Computed values

- Ni3Cd3Te4 in Pm, -1.6% biaxial strain in the (010) plane: PBEsol calculated bandgap energy 0.00 eV
- monoclinic W6MoN7 in Cm, -0.5% strain applied along the [010] axis: PBE calculated bandgap energy 0.00 eV
- C3Si in P-4m2, -2% biaxial strain in the (001) plane: GW (G0W0 from PBE) calculated bandgap energy 1.74 eV
- LuTaO4 in P21: PBE calculated bandgap energy 3.22 eV